Calculated properties

MgYAu<sub>4</sub>Zn<sub>2</sub>, (11-20) thin film, thickness t ≈ 9 Å | DFT-PBEsol | unit-cell edge length a 7.760 Å | unit-cell parameter b 8.613 Å | mean nearest-neighbour distance 2.720 Å | geometric thickness (center to center of the outermost atoms) 6.915 Å
ordered Cd<sub>0.75</sub>Hg<sub>0.25</sub>Se [Pmn2<sub>1</sub>], As<sub>Se</sub> (site 1 of 3), substituted fraction x = 1/16 | DFT-r2SCAN | unit-cell edge length a 8.649 Å | unit-cell parameter b 7.515 Å | cell parameter along the c axis 7.134 Å | mean dopant–neighbour distance over the 4 closest atoms 2.580 Å | volume change per atom -0.218 %
SrSnS<sub>3</sub> [R-3], vanadium at the Sn position, substituted fraction x = 1/6 | DFT-HSE06 | unit-cell edge length a 6.742 Å | cell parameter along the c axis 19.29 Å | mean dopant–neighbour distance over the 6 closest atoms 2.414 Å | volume change per atom -2.063 %
SnBi<sub>11</sub>Se<sub>9</sub>O<sub>12</sub> [Amm2] | DFT-r2SCAN | unit-cell edge length a 8.363 Å | unit-cell parameter b 11.54 Å | cell parameter along the c axis 13.86 Å
V<sub>5</sub>O<sub>12</sub> [P1] | DFT-HSE06 | unit-cell edge length a 4.898 Å | unit-cell parameter b 5.281 Å | cell parameter along the c axis 7.354 Å
ordered Sn<sub>0.6</sub>Ge<sub>0.4</sub> [F222], Al<sub>Sn</sub> (site 2 of 3), substituted fraction x = 1/18 | DFT-r2SCAN | unit-cell edge length a 6.174 Å | unit-cell parameter b 6.169 Å | cell parameter along the c axis 31.18 Å | mean dopant–neighbour distance over the 4 closest atoms 2.593 Å | volume change per atom -1.335 %
AgAl<sub>7</sub> [Fm-3m], Pd<sub>Ag</sub>, substituted fraction x = 1/4 | DFT-r2SCAN | unit-cell edge length a 7.990 Å | mean dopant–neighbour distance over the 12 closest atoms 2.785 Å | volume change per atom -1.079 %
ordered Hf<sub>0.5</sub>Ti<sub>0.5</sub>TaSe<sub>4</sub>, I<sub>Se</sub> (site 1 of 8) in a sheet, substituted fraction x = 1/32 | DFT-r2SCAN | unit-cell edge length a 3.599 Å | unit-cell parameter b 12.50 Å | geometric thickness (center to center of the outermost atoms) 3.506 Å | mean dopant–neighbour distance over the 3 closest atoms 2.986 Å | relative change in area per atom 0.829 %
CdHg3ZnTe5 [R3m] | DFT-r2SCAN | unit-cell edge length a 4.581 Å | cell parameter along the c axis 56.20 Å
Fe<sub>3</sub>Ge<sub>2</sub> [R-3m] | DFT-PBEsol | unit-cell edge length a 4.939 Å | cell parameter along the c axis 18.38 Å | theoretical density 8.028 g/cm^3 | mean nearest-neighbour distance 2.436 Å | minimum interatomic distance 2.423 Å
BaCa<sub>2</sub>ZnSe<sub>4</sub> [Cmcm], Lu<sub>Ba</sub>, Lu doping level: 25% | DFT-r2SCAN | unit-cell edge length a 4.227 Å | unit-cell parameter b 13.93 Å | cell parameter along the c axis 14.52 Å | mean dopant–neighbour distance over the 6 closest atoms 2.976 Å | volume change per atom -2.585 %
K<sub>2</sub>TaSnO<sub>6</sub> [Fm-3m] | DFT-r2SCAN | unit-cell edge length a 8.078 Å
InGa<sub>2</sub>Al<sub>3</sub>Sb<sub>6</sub> [Cm], Si<sub>Ga</sub> (site 2 of 2), substituted fraction x = 1/6 | DFT-r2SCAN | unit-cell edge length a 14.61 Å | unit-cell parameter b 4.404 Å | cell parameter along the c axis 12.48 Å | mean dopant–neighbour distance over the 4 closest atoms 2.640 Å | volume change per atom 0.436 %
La6SbBi5 [C2/m], As substituting for Bi (site 1 of 3), 1 in 15 | DFT-r2SCAN | unit-cell edge length a 8.110 Å | unit-cell parameter b 14.05 Å | cell parameter along the c axis 8.107 Å | mean dopant–neighbour distance over the 6 closest atoms 3.200 Å | volume change per atom -1.075 %
MoPd<sub>9</sub>Ag<sub>2</sub> [P4/mmm], Cu<sub>Pd</sub> (site 1 of 4), substituted fraction x = 1/18 | DFT-r2SCAN | unit-cell edge length a 3.923 Å | cell parameter along the c axis 11.82 Å | mean dopant–neighbour distance over the 12 closest atoms 2.695 Å | volume change per atom -0.676 %
Na<sub>2</sub>LiBiO<sub>4</sub> [Fmmm] | DFT-r2SCAN | unit-cell edge length a 6.233 Å | unit-cell parameter b 6.229 Å | cell parameter along the c axis 10.34 Å | theoretical density 5.393 g/cm^3 | mean nearest-neighbour distance 2.147 Å | mean Li–neighbor distance (6 nearest neighbors) 2.507 Å
BPSe4 [P222], As substituting for Se (site 1 of 2), 1 in 32 | HSE06+D3 | unit-cell edge length a 5.670 Å | unit-cell parameter b 5.707 Å | cell parameter along the c axis 9.441 Å | mean dopant–neighbour distance over the 2 closest atoms 2.233 Å | volume change per atom -0.997 %
LiAlO2 [I41/amd], Zn substituting for Al, 1 in 10 | DFT-HSE06 | unit-cell edge length a 3.895 Å | cell parameter along the c axis 8.318 Å | mean dopant–neighbour distance over the 6 closest atoms 2.019 Å | volume change per atom 1.754 %
GaAlAsSb [P3m1], Ge substituting for Sb (next to 4 Ga), 1 in 9 | DFT-r2SCAN | unit-cell edge length a 4.153 Å | cell parameter along the c axis 20.52 Å | mean dopant–neighbour distance over the 4 closest atoms 2.430 Å | volume change per atom -1.446 %
Ba<sub>2</sub>Au<sub>4</sub>In<sub>3</sub>Sb [P-4m2] | DFT-r2SCAN | unit-cell edge length a 4.983 Å | cell parameter along the c axis 10.77 Å
Ti<sub>2</sub>WCo [Cmmm] | DFT-r2SCAN | unit-cell edge length a 4.348 Å | unit-cell parameter b 4.351 Å | cell parameter along the c axis 6.190 Å | theoretical density 9.600 g/cm^3 | mean nearest-neighbour distance 2.651 Å | mean Co–neighbor distance (8 nearest neighbors) 2.633 Å
CrS<sub>2</sub> [Pa-3], Cl<sub>S</sub>, Cl doping level: 6.25% | DFT-r2SCAN | unit-cell edge length a 5.793 Å | mean dopant–neighbour distance over the 4 closest atoms 2.561 Å | volume change per atom 1.420 %
CsBF<sub>4</sub> [Pnma], Rb<sub>Cs</sub>, substituted fraction x = 1/4 | DFT-r2SCAN | unit-cell edge length a 9.579 Å | unit-cell parameter b 5.668 Å | cell parameter along the c axis 7.579 Å | mean dopant–neighbour distance over the 17 closest atoms 3.289 Å | volume change per atom -3.468 %
SrPb3Ti4O12 [Amm2] | DFT-r2SCAN | unit-cell edge length a 7.733 Å | unit-cell parameter b 7.717 Å | cell parameter along the c axis 8.632 Å
Ca<sub>2</sub>IrB [R3m], Ga<sub>B</sub>, substituted fraction x = 1/13 | DFT-r2SCAN | unit-cell edge length a 3.708 Å | cell parameter along the c axis 23.26 Å | mean dopant–neighbour distance over the 3 closest atoms 2.514 Å | volume change per atom 2.114 %
Sn4SeTe3 [P2/c], Sb substituting for Se, 1 in 4 | DFT-r2SCAN (remark: doubtful: the cells may differ in a second way, such as a distortion that only some of them made, so their differences needn't come from the stated change) | unit-cell edge length a 7.695 Å | unit-cell parameter b 9.061 Å | cell parameter along the c axis 7.692 Å | mean dopant–neighbour distance over the 6 closest atoms 3.079 Å | volume change per atom 1.737 %
MnFe3Ni3 [R3m], Pt substituting for Ni (site 1 of 3), 8.33% Pt | DFT-r2SCAN | unit-cell edge length a 2.566 Å | cell parameter along the c axis 43.76 Å | mean dopant–neighbour distance over the 12 closest atoms 2.563 Å | volume change per atom 1.759 %
Mn<sub>2</sub>Bi<sub>3</sub> [R-3c] | DFT-r2SCAN | unit-cell edge length a 7.207 Å | cell parameter along the c axis 17.71 Å | theoretical density 9.214 g/cm^3 | mean nearest-neighbour distance 2.798 Å | minimum interatomic distance 2.798 Å
In<sub>3</sub>Ga<sub>3</sub>As<sub>4</sub>Sb<sub>2</sub> [Pmm2], P<sub>Sb</sub> (next to 4 In), substituted fraction x = 1/4 | DFT-r2SCAN | unit-cell edge length a 4.228 Å | unit-cell parameter b 4.229 Å | cell parameter along the c axis 18.01 Å | mean dopant–neighbour distance over the 4 closest atoms 2.560 Å | volume change per atom -2.813 %
MgNiO<sub>3</sub> [R-3] | DFT-HSE06 | unit-cell edge length a 4.856 Å | cell parameter along the c axis 13.53 Å | theoretical density 4.724 g/cm^3 | mean nearest-neighbour distance 1.869 Å | minimum interatomic distance 1.840 Å
PtNiCu<sub>2</sub> [I4/mmm] | DFT-PBEsol | unit-cell edge length a 3.631 Å | cell parameter along the c axis 7.335 Å
ordered CuIn<sub>0.5</sub>Al<sub>0.5</sub>O<sub>2</sub> [P2/m], N<sub>O</sub> (next to 1 Al, 1 Cu and 2 In), substituted fraction x = 1/16 | DFT-r2SCAN | unit-cell edge length a 5.429 Å | unit-cell parameter b 3.063 Å | cell parameter along the c axis 5.970 Å | mean dopant–neighbour distance over the 4 closest atoms 1.974 Å | volume change per atom 0.401 %